First-principles data

Calculations on TbPd3PtCd3 in R-3m with r²SCAN yield a mean atomic volume of 18 Å³ per atom.